Relaxed structures from a DFT study of interstitial Zn at the Sb core of the 30° Shockley partial in AlSb (F-43m)

They can include metastable forms and reference structures, such as a clean host or a free molecule. Learned potentials proposed many of the starting structures, and made any amorphous part.

The defect in the dipole's cell (Al288Sb288Zn), relaxed in r2SCAN:
577
Lattice="23.3494 -21.4254 1.0394 22.1577 21.4254 -0.9375 0 0 17.4789" pbc="T T T"
Sb 13.616 10.246 -0.39
Al 16.158 11.128 -0.254
Al 31.303 11.153 -0.321
Sb 18.731 6.678 -0.202
Sb 26.319 6.671 -0.173
Al 21.262 7.56 -0.168
Al 28.834 7.559 -0.232
Sb 21.235 10.236 -0.183
Sb 28.8 10.233 -0.234
Al 23.761 11.123 -0.177
Sb 16.185 13.809 -0.226
Al 26.286 14.693 -0.168
Sb 23.883 3.106 -0.087
Al 18.8 4.004 -0.128
Al 26.395 3.998 -0.113
Sb 23.766 13.801 -0.137
Al 18.723 14.695 -0.149
Sb 18.787 17.37 -0.057
Sb 26.329 17.372 -0.081
Al 24.027 0.435 0.037
Al 21.323 18.278 -0.03
Al 16.471 0.448 0.098
Sb 13.965 -0.469 0.229
Al 14.117 -3.145 0.32
Al 29.274 -3.12 0.259
Sb 31.916 -7.561 0.429
Sb 34.468 -3.91 0.422
Al 11.652 -6.742 0.535
Al 34.448 -6.614 0.53
Sb 11.634 -4.07 0.584
Sb 9.136 -7.611 0.657
Al 6.691 -3.16 0.801
Al 37.029 -3.066 0.916
Sb 6.865 -0.474 0.99
Al 4.37 0.465 1.058
Sb 44.87 -0.466 1.169
Al 42.38 0.45 1.236
Sb 4.623 3.135 1.331
Sb 37.195 -0.406 1.371
Al 7.178 4.022 1.411
Sb 7.244 6.699 1.505
Al 37.581 4.077 1.623
Sb 37.623 6.739 1.662
Al 9.796 7.551 1.708
Sb 35.074 3.258 1.815
Al 32.589 7.614 1.809
Sb 32.573 10.273 1.834
Al 12.348 11.173 1.768
Sb 12.402 3.037 1.858
Sb 14.903 6.659 1.881
Sb 30.098 6.675 1.944
Sb 17.429 10.236 1.943
Al 14.95 3.974 1.968
Al 30.163 3.999 2.01
Sb 22.535 6.671 2.023
Al 17.443 7.556 1.968
Al 25.055 7.554 2.013
Sb 25.017 10.227 2.003
Al 19.964 11.123 1.999
Al 27.534 11.108 1.96
Sb 19.979 13.801 2.038
Sb 27.52 13.778 2.002
Sb 32.743 -0.455 2.124
Sb 20.092 3.114 2.072
Sb 27.658 3.104 2.076
Al 22.612 4 2.086
Al 22.507 14.695 2.055
Sb 22.557 17.372 2.146
Al 25.079 18.284 2.121
Sb 17.797 -0.463 2.247
Sb 25.308 -0.461 2.227
Al 20.285 0.446 2.223
Al 27.818 0.432 2.188
Sb 20.398 -18.297 2.403
Al 22.917 -17.39 2.367
Sb 22.992 -14.715 2.448
Sb 22.937 -4.017 2.38
Al 17.898 -3.135 2.397
Al 25.458 -3.131 2.386
Al 12.674 0.415 2.437
Al 17.976 -13.808 2.511
Al 25.519 -13.819 2.46
Sb 17.982 -11.138 2.538
Sb 25.549 -11.144 2.489
Al 20.498 -10.251 2.489
Al 28.082 -10.262 2.541
Sb 20.477 -7.578 2.47
Sb 28.077 -7.584 2.508
Al 15.44 -6.722 2.541
Al 22.997 -6.69 2.455
Sb 15.401 -4.049 2.479
Sb 30.569 -4.013 2.486
Al 33.094 -3.078 2.538
Al 12.948 -10.32 2.647
Al 30.609 -6.69 2.589
Al 35.056 0.718 2.623
Sb 33.171 -11.178 2.697
Sb 12.948 -7.667 2.654
Sb 35.719 -7.555 2.748
Al 10.382 -3.29 2.843
Al 7.874 -6.77 2.868
Al 38.268 -6.701 2.987
Sb 7.869 -4.11 2.964
Sb 38.324 -4.023 3.077
Al 40.886 -3.145 3.177
Sb 3.069 -0.455 3.203
Al 8.003 0.482 3.242
Al 0.576 0.459 3.28
Sb 41.143 -0.476 3.405
Sb 10.376 -0.671 3.463
Al 38.648 0.396 3.511
Sb 8.464 3.114 3.605
Sb 38.803 3.096 3.757
Sb 11.07 6.623 3.928
Al 36.37 7.614 3.865
Al 11.06 3.923 3.965
Al 33.872 4.179 4.011
Sb 33.832 6.819 4.002
Al 13.61 7.554 4.037
Sb 13.615 10.248 3.978
Al 31.309 11.115 4.046
Al 28.835 7.557 4.135
Sb 28.797 10.226 4.134
Al 16.155 11.135 4.116
Sb 16.176 13.819 4.147
Sb 16.285 3.109 4.18
Sb 31.43 3.105 4.182
Al 18.811 4.008 4.237
Sb 18.736 6.68 4.165
Sb 26.321 6.666 4.196
Al 21.266 7.561 4.201
Sb 21.234 10.235 4.186
Al 23.759 11.121 4.192
Sb 23.759 13.796 4.23
Al 18.716 14.698 4.226
Al 26.277 14.685 4.199
Al 31.526 0.409 4.335
Sb 23.88 3.105 4.281
Al 26.391 3.992 4.255
Sb 18.772 17.375 4.326
Sb 26.303 17.361 4.284
Al 21.307 18.282 4.346
Sb 21.537 -0.454 4.425
Sb 29.027 -0.463 4.417
Al 24.043 0.434 4.404
Al 16.582 0.452 4.42
Sb 24.163 -18.29 4.545
Sb 14.126 -0.499 4.504
Al 19.144 -17.401 4.605
Al 26.7 -17.384 4.558
Sb 26.782 -14.708 4.645
Al 21.732 -13.824 4.641
Sb 24.264 -7.582 4.649
Sb 19.16 -4.021 4.588
Sb 26.737 -4.025 4.595
Al 21.669 -3.126 4.556
Al 29.262 -3.125 4.637
Sb 19.216 -14.722 4.679
Al 29.324 -13.831 4.725
Sb 21.754 -11.147 4.672
Sb 29.363 -11.147 4.74
Al 16.723 -10.259 4.734
Al 24.278 -10.256 4.671
Sb 16.704 -7.589 4.722
Al 19.215 -6.694 4.657
Al 26.793 -6.698 4.679
Al 14.152 -3.182 4.671
Sb 14.214 -11.154 4.829
Sb 31.919 -7.56 4.799
Sb 34.484 -3.909 4.788
Al 31.903 -10.255 4.858
Al 11.694 -6.885 4.871
Al 34.453 -6.615 4.898
Sb 11.722 -4.253 4.888
Sb 9.145 -7.649 5.022
Al 6.649 -3.15 5.162
Al 35.113 0.717 5.239
Al 37.066 -3.101 5.267
Sb 6.697 -0.46 5.346
Al 4.248 0.489 5.425
Sb 44.822 -0.46 5.558
Al 42.322 0.447 5.64
Sb 37.425 -0.475 5.724
Sb 4.609 3.144 5.703
Al 7.182 4.002 5.789
Sb 7.243 6.683 5.881
Al 37.607 4.078 5.96
Sb 37.633 6.738 6.027
Sb 35.117 3.233 6.14
Al 9.793 7.546 6.08
Al 12.346 11.171 6.138
Sb 12.449 3.069 6.2
Sb 14.918 6.679 6.244
Al 32.585 7.623 6.217
Sb 32.572 10.28 6.226
Al 14.979 4.002 6.328
Al 30.154 4.004 6.349
Sb 30.093 6.679 6.316
Al 17.454 7.566 6.335
Sb 17.434 10.243 6.309
Al 27.538 11.111 6.329
Sb 10.441 -0.682 6.416
Sb 20.093 3.115 6.442
Sb 27.65 3.105 6.446
Sb 22.536 6.672 6.392
Al 25.057 7.555 6.38
Sb 25.019 10.229 6.372
Al 19.968 11.124 6.368
Sb 19.981 13.799 6.405
Sb 27.528 13.783 6.365
Al 22.507 14.692 6.424
Sb 32.962 -0.394 6.48
Al 22.613 3.999 6.457
Sb 22.553 17.367 6.513
Al 25.071 18.278 6.487
Sb 17.79 -0.457 6.635
Sb 25.282 -0.465 6.615
Al 12.835 0.442 6.618
Al 20.285 0.447 6.603
Al 27.779 0.433 6.588
Al 22.904 -17.388 6.74
Sb 20.382 -18.298 6.778
Sb 22.987 -14.712 6.82
Al 25.515 -13.817 6.832
Sb 20.477 -7.578 6.846
Al 22.995 -6.691 6.828
Sb 22.934 -4.019 6.756
Al 17.904 -3.13 6.77
Al 25.453 -3.133 6.761
Al 17.981 -13.806 6.879
Sb 17.984 -11.136 6.911
Sb 25.55 -11.14 6.86
Al 20.499 -10.25 6.862
Al 28.084 -10.253 6.912
Sb 28.085 -7.574 6.878
Al 15.442 -6.722 6.916
Sb 15.409 -4.049 6.856
Sb 30.593 -3.991 6.852
Al 33.125 -3.043 6.897
Al 12.952 -10.324 7.042
Al 30.621 -6.674 6.957
Al 10.416 -3.306 7.003
Sb 33.169 -11.183 7.068
Sb 12.954 -7.673 7.056
Sb 35.714 -7.557 7.121
Al 7.881 -6.757 7.218
Sb 7.892 -4.091 7.295
Al 38.261 -6.699 7.369
Al 8.148 0.432 7.436
Sb 38.306 -4.018 7.475
Al 40.864 -3.135 7.559
Sb 3.03 -0.463 7.58
Al 0.559 0.465 7.652
Sb 41.053 -0.457 7.823
Al 38.549 0.475 7.969
Sb 8.512 3.065 7.956
Sb 38.784 3.15 8.144
Al 36.374 7.59 8.239
Al 11.091 3.91 8.32
Sb 11.08 6.614 8.292
Sb 13.617 10.248 8.347
Al 33.87 4.051 8.356
Sb 33.858 6.722 8.363
Al 13.616 7.554 8.404
Al 31.304 11.152 8.415
Sb 16.28 3.116 8.549
Sb 31.393 3.13 8.542
Sb 18.736 6.682 8.535
Al 28.834 7.558 8.508
Sb 28.8 10.233 8.504
Al 16.159 11.13 8.485
Sb 16.183 13.81 8.514
Al 31.608 0.468 8.624
Al 18.808 4.008 8.607
Al 26.395 3.999 8.628
Sb 26.319 6.672 8.568
Al 21.266 7.563 8.571
Sb 21.236 10.238 8.556
Al 23.762 11.124 8.561
Sb 23.764 13.8 8.599
Al 18.722 14.695 8.592
Al 26.284 14.691 8.563
Sb 26.321 17.369 8.643
Sb 23.882 3.107 8.655
Sb 18.783 17.37 8.685
Al 21.317 18.277 8.714
Sb 21.525 -0.455 8.808
Sb 29.099 -0.453 8.755
Al 24.027 0.436 8.788
Al 16.501 0.453 8.783
Sb 24.16 -18.287 8.913
Al 26.695 -17.379 8.928
Al 21.664 -3.127 8.931
Sb 14.011 -0.476 8.859
Al 19.143 -17.393 8.984
Sb 26.779 -14.705 9.017
Al 21.731 -13.82 9.015
Sb 21.756 -11.143 9.045
Al 24.28 -10.253 9.043
Sb 24.268 -7.577 9.021
Al 19.211 -6.694 9.032
Al 26.797 -6.692 9.048
Sb 19.153 -4.021 8.966
Sb 26.745 -4.017 8.965
Al 14.138 -3.151 9.025
Al 29.274 -3.12 9.001
Sb 19.213 -14.715 9.055
Al 29.323 -13.83 9.091
Sb 29.362 -11.147 9.109
Al 16.719 -10.264 9.108
Sb 16.699 -7.592 9.099
Sb 14.213 -11.173 9.213
Al 31.902 -10.256 9.227
Sb 31.916 -7.562 9.169
Al 11.667 -6.778 9.221
Sb 11.666 -4.115 9.204
Sb 34.468 -3.911 9.163
Al 34.448 -6.614 9.271
Sb 9.14 -7.612 9.387
Al 6.678 -3.156 9.513
Sb 6.79 -0.459 9.61
Al 37.028 -3.067 9.658
Al 4.307 0.475 9.742
Sb 44.85 -0.467 9.93
Al 42.366 0.449 9.989
Sb 37.199 -0.407 10.116
Sb 4.622 3.134 10.059
Al 7.196 3.988 10.126
Sb 7.25 6.674 10.236
Al 37.582 4.077 10.37
Sb 37.624 6.739 10.415
Al 9.8 7.54 10.442
Al 32.59 7.621 10.549
Al 12.348 11.17 10.507
Sb 12.445 3.071 10.579
Sb 35.075 3.257 10.557
Sb 14.917 6.68 10.616
Sb 32.572 10.283 10.574
Al 14.976 4.002 10.702
Sb 30.099 6.679 10.685
Al 17.454 7.568 10.706
Sb 17.436 10.245 10.682
Sb 25.02 10.23 10.742
Al 19.97 11.129 10.739
Al 27.538 11.115 10.697
Sb 27.526 13.787 10.733
Sb 10.325 -0.632 10.755
Sb 20.086 3.115 10.813
Sb 27.658 3.107 10.817
Al 22.608 3.999 10.826
Al 30.163 4.002 10.751
Sb 22.534 6.672 10.763
Al 25.055 7.557 10.753
Sb 19.984 13.806 10.777
Al 22.513 14.698 10.794
Sb 32.746 -0.455 10.865
Al 27.817 0.434 10.932
Sb 22.567 17.375 10.884
Al 25.092 18.283 10.853
Sb 17.744 -0.451 10.994
Sb 25.306 -0.459 10.976
Al 12.754 0.439 11.027
Al 20.248 0.446 10.97
Sb 20.393 -18.297 11.145
Al 22.911 -17.388 11.11
Sb 22.935 -4.015 11.128
Al 17.882 -3.123 11.138
Al 25.456 -3.13 11.13
Sb 22.99 -14.713 11.191
Al 25.516 -13.817 11.203
Sb 25.549 -11.142 11.231
Al 20.498 -10.249 11.235
Sb 20.476 -7.575 11.219
Sb 28.077 -7.583 11.248
Al 22.996 -6.689 11.199
Sb 15.379 -4.029 11.221
Sb 30.57 -4.013 11.227
Al 17.976 -13.806 11.256
Sb 17.981 -11.135 11.286
Al 28.082 -10.26 11.281
Al 15.428 -6.704 11.282
Al 30.61 -6.69 11.329
Al 33.095 -3.079 11.279
Sb 33.172 -11.187 11.435
Al 12.939 -10.284 11.398
Sb 12.925 -7.618 11.403
Al 10.385 -3.252 11.391
Al 35.059 0.718 11.365
Sb 35.719 -7.558 11.488
Al 7.878 -6.753 11.594
Al 38.268 -6.702 11.728
Sb 7.881 -4.086 11.671
Sb 38.325 -4.024 11.819
Al 8.045 0.495 11.803
Al 40.888 -3.147 11.921
Sb 3.094 -0.457 11.936
Al 0.594 0.456 12.026
Sb 41.145 -0.479 12.16
Al 38.65 0.393 12.26
Sb 8.494 3.101 12.331
Sb 38.805 3.092 12.5
Al 36.364 7.636 12.61
Al 11.088 3.915 12.694
Sb 11.078 6.617 12.666
Sb 33.832 6.825 12.742
Sb 13.617 10.249 12.718
Al 33.873 4.184 12.751
Al 13.616 7.555 12.776
Al 31.311 11.135 12.782
Sb 16.274 3.116 12.924
Sb 31.432 3.108 12.922
Sb 18.735 6.68 12.906
Sb 26.322 6.669 12.936
Al 21.265 7.562 12.941
Al 28.836 7.565 12.874
Sb 21.238 10.237 12.925
Sb 28.799 10.237 12.872
Al 16.158 11.137 12.856
Al 23.763 11.125 12.931
Sb 16.18 13.821 12.887
Al 26.29 14.693 12.935
Sb 23.876 3.106 13.022
Al 18.804 4.007 12.979
Al 26.389 3.995 12.995
Sb 23.769 13.802 12.969
Al 18.722 14.7 12.966
Sb 26.329 17.373 13.018
Al 24.025 0.435 13.145
Al 31.529 0.411 13.074
Sb 18.783 17.376 13.067
Al 21.322 18.282 13.087
Sb 21.511 -0.451 13.17
Sb 29.031 -0.462 13.156
Al 16.484 0.452 13.166
Sb 24.169 -18.292 13.28
Al 19.145 -17.403 13.348
Al 26.706 -17.386 13.291
Sb 19.14 -4.011 13.332
Sb 26.739 -4.025 13.335
Al 21.655 -3.122 13.298
Zn 10.131 -0.681 13.306
Sb 13.989 -0.47 13.25
Sb 19.218 -14.723 13.422
Sb 26.785 -14.711 13.383
Al 21.734 -13.825 13.384
Sb 21.757 -11.148 13.413
Al 24.279 -10.257 13.413
Sb 24.267 -7.582 13.39
Al 19.204 -6.684 13.399
Al 26.794 -6.698 13.418
Al 14.117 -3.148 13.407
Al 29.263 -3.124 13.377
Al 29.329 -13.837 13.452
Sb 29.365 -11.151 13.474
Al 16.717 -10.244 13.476
Sb 16.689 -7.573 13.466
Sb 31.921 -7.564 13.537
Sb 34.484 -3.912 13.527
Sb 14.202 -11.125 13.577
Al 31.905 -10.26 13.595
Al 11.654 -6.759 13.599
Al 34.454 -6.617 13.637
Sb 11.634 -4.089 13.601
Sb 9.138 -7.624 13.757
Al 6.685 -3.147 13.896
Al 37.065 -3.103 14.007
Al 35.112 0.718 13.98
Sb 6.852 -0.45 14.051
Al 4.348 0.474 14.122
Sb 44.853 -0.461 14.309
Al 42.344 0.445 14.387
Sb 4.626 3.137 14.431
Sb 37.421 -0.477 14.467
Al 7.187 4.008 14.509
Sb 7.248 6.688 14.608
Al 37.607 4.079 14.697
Sb 37.633 6.74 14.759
Al 9.799 7.543 14.817
Sb 35.117 3.235 14.879
Al 12.348 11.171 14.879
Sb 12.434 3.071 14.96
Sb 14.914 6.679 14.988
Al 32.585 7.634 14.955
Sb 17.436 10.243 15.05
Sb 32.569 10.294 14.964
Al 14.969 4.001 15.075
Al 30.154 4.009 15.087
Sb 22.533 6.67 15.133
Sb 30.094 6.686 15.054
Al 17.452 7.566 15.076
Al 25.054 7.554 15.12
Sb 25.018 10.228 15.112
Al 19.97 11.126 15.108
Al 27.536 11.112 15.07
Sb 19.989 13.802 15.145
Sb 27.523 13.784 15.109
Sb 32.962 -0.394 15.219
Sb 20.083 3.113 15.185
Sb 27.651 3.108 15.184
Al 22.606 3.996 15.198
Al 22.517 14.697 15.164
Al 25.101 18.284 15.229
Sb 25.282 -0.464 15.347
Al 20.236 0.443 15.343
Al 27.78 0.435 15.323
Sb 22.576 17.374 15.253
Sb 17.721 -0.449 15.383
Sb 20.391 -18.3 15.517
Al 22.915 -17.394 15.479
Sb 22.931 -4.019 15.491
Al 17.872 -3.121 15.511
Al 25.451 -3.133 15.498
Al 12.801 0.456 15.461
Sb 22.993 -14.717 15.56
Al 17.981 -13.804 15.616
Al 25.52 -13.821 15.571
Sb 17.983 -11.134 15.645
Sb 25.553 -11.144 15.599
Al 28.087 -10.257 15.647
Al 20.499 -10.249 15.599
Sb 20.475 -7.577 15.58
Sb 28.088 -7.576 15.616
Al 22.994 -6.691 15.565
Sb 15.366 -4.023 15.601
Sb 30.595 -3.992 15.591
Al 33.125 -3.044 15.636
Al 15.42 -6.698 15.657
Al 30.622 -6.675 15.695
Sb 33.172 -11.185 15.806
Al 12.931 -10.26 15.777
Sb 12.908 -7.587 15.793
Sb 10.419 -0.647 15.813
Sb 35.716 -7.557 15.861
Al 10.401 -3.299 15.857
Al 7.875 -6.76 15.965
Al 38.263 -6.699 16.108
Sb 7.881 -4.097 16.051
Sb 38.309 -4.018 16.214
Al 40.868 -3.135 16.297
Sb 3.139 -0.457 16.318
Al 8.069 0.492 16.303
Al 0.636 0.455 16.388
Sb 41.056 -0.458 16.559
Al 38.551 0.475 16.706
Sb 8.477 3.119 16.711
Sb 38.787 3.15 16.879
Sb 11.074 6.616 17.039
Al 36.37 7.596 16.964
Al 11.07 3.914 17.075
Al 33.869 4.053 17.093
Sb 33.856 6.724 17.098
Al 13.612 7.551 17.149
Sb 16.268 3.109 17.297
Sb 31.393 3.131 17.279
Al 31.607 0.468 17.361
Sb 21.525 -0.457 17.527
Sb 29.099 -0.454 17.49
Sb 24.176 -18.292 17.65
Al 19.147 -17.394 17.72
Al 26.71 -17.389 17.666
Sb 19.149 -4.022 17.692
Sb 26.746 -4.019 17.7
Al 21.66 -3.128 17.664
Sb 19.215 -14.716 17.79
Sb 26.787 -14.713 17.754
Al 21.734 -13.822 17.751
Al 29.327 -13.829 17.825
Sb 21.758 -11.145 17.78
Sb 29.363 -11.146 17.845
Al 16.717 -10.262 17.84
Al 24.281 -10.254 17.78
Sb 16.695 -7.591 17.824
Sb 24.269 -7.579 17.756
Al 19.208 -6.695 17.763
Al 26.798 -6.695 17.785
Sb 14.208 -11.165 17.924
Al 31.903 -10.256 17.964
